Computed values

LaNi₂SnGe [P4/nmm] by DFT-r2SCAN -> La-site V_zz 5.72 ×10²¹ V/m², electric field gradient asymmetry η at the lanthanum nucleus 0.00, La quadrupolar coupling constant C_Q (absolute value) 28.5 MHz, highest La NQR frequency 6.10 MHz, Sn-site V_zz -15.4 ×10²¹ V/m², electric field gradient asymmetry η at the tin nucleus 0.00
CeHg₃Se₂F₆ [C2/m] by r2SCAN+rVV10 -> Ce-site V_zz 14.4 ×10²¹ V/m², electric field gradient asymmetry η at the cerium nucleus 0.86, Se-site V_zz -19.2 ×10²¹ V/m², electric field gradient asymmetry η at the selenium nucleus 0.22